Simulation summary

Compound, Symmetry, Method, Result
CaMn2Bi2, P21/m, DFT-r2SCAN, hole mass (along b) 0.23 m_e; hole mass (along c) 0.82 m_e; hole mass (normal to the bc plane) 2.6 m_e
δ-PbCsI3, -, r²SCAN+rVV10, hole mass (along c) 1.2 m_e; hole mass (along b) 1.6 m_e; hole mass (along a) 1.7 m_e
Cr2PtO8, "C2/m, #12", r²SCAN+rVV10, hole mass (along b) 0.98 m_e; hole mass (normal to the ab plane) 3.1 m_e
Co2O3, "Pbcn, #60", r²SCAN+U, hole mass (along c) 2.8 m_e; hole mass (along b) 4.8 m_e; hole mass (along a) 7.5 m_e
PbC10N2H8Br2, C2/m, r²SCAN+rVV10, hole mass (at 15° from c) 1.3 m_e; hole mass (along b) 5.3 m_e; hole mass (at 15° from the normal to the bc plane) 7.4 m_e
C14H19NO3, "P2_1, #4", r²SCAN+rVV10, hole mass (along b) 7.8 m_e; hole mass (at 4° from c) 42 m_e
NiAg2F4, "Pbam, #55", r²SCAN+U, hole mass (along a) 2.2 m_e; hole mass (along c) 5.4 m_e; hole mass (along b) 16 m_e
C8H12Cd2O11, "P-1, #2", r²SCAN+rVV10, hole mass (at 14° from b) 3.2 m_e; hole mass (at 14° from the normal to the bc plane) 5.3 m_e
IrNiKBr6, "P312, #149", r²SCAN+U+rVV10, hole mass (in the ab plane) 6.2 m_e; hole mass (along c) 4.2 m_e
NpTmCs2Se4, "P2/m, #10", r²SCAN+rVV10, hole mass (along b) 0.30 m_e; hole mass (at 16° from [101]) 7.6 m_e; hole mass (at 6° from [10−1]) 25 m_e
OsRbCs2O4, "C2, #5", DFT-r2SCAN, hole mass (at 12° from a) 12 m_e; hole mass (along b) 23 m_e; hole mass (at 12° from the normal to the ab plane) 36 m_e
SrIBr, "C2/m, #12", r²SCAN+rVV10, hole mass (at 14° from the normal to the bc plane) 0.70 m_e; hole mass (at 14° from c) 2.5 m_e; hole mass (along b) 2.9 m_e